At the BLYP level, the (101) surface of RhAuIn4 [P4/mmm] (3.7 Å film) shows an average DOS within approximately ±0.2 eV of the Fermi level of 0.636 states/eV per atom.
According to r2SCAN, the 9R lithium(0001) surface (thickness t = 14.9 Å) has an average DOS within approximately ±0.2 eV of the Fermi level of 0.492 states/eV per atom.
According to r2SCAN, MnS4TiV [Cm] has an average DOS within approximately ±0.2 eV of the Fermi level of 0.284 states/eV per atom, a DOS spin polarization near EF of 60.02 % and a largest on-site spin moment of 4.289 μ_B.
At the HSE06 level, the Al5PdRh4(110) surface [P4/mmm] (thickness t = 8.3 Å) shows an average DOS within approximately ±0.2 eV of the Fermi level of 0.377 states/eV per atom.
At the r2SCAN level, the GaNiRh2Sc4(10-10) surface [R-3m] (thickness t = 3.9 Å) shows an average DOS within approximately ±0.2 eV of the Fermi level of 0.744 states/eV per atom.
According to r2SCAN, the (110) surface of ScPtAgZn [F-43m] (11.3 Å film) has an average DOS within approximately ±0.2 eV of the Fermi level of 0.434 states/eV per atom.
At the MS-PBEl level, CaPt2Y [P4/mmm] shows an average DOS within approximately ±0.2 eV of the Fermi level of 0.404 states/eV per atom and a ⟨vF⟩ of 8.005 10⁵ m/s.
At the r2SCAN level, Hf4MoPd [P4/mmm] shows an average DOS within approximately ±0.2 eV of the Fermi level of 1.221 states/eV per atom.